| Formula | Space group | System | Method | Result |
|---|---|---|---|---|
| BiScSe (bismuth scandium selenide) | Pnma | - | r2SCAN meta-GGA | enthalpy of formation -1.12 eV atom⁻¹ |
| Sr2V3O9 | Cc | - | r²SCAN with the gap of HSE06, with independent particles | optical constant k of the film at 365 nm 0.01; film refractive index at 365 nm 2.16 |
| Al2BiAs (aluminum bismuth arsenide) | P-4m2 | (110) facet | r²SCAN+rVV10 | γ_surf 0.79 J/m2 |
| ScNiSi | Pnma | - | r2SCAN meta-GGA | enthalpy of formation -0.91 eV atom⁻¹ |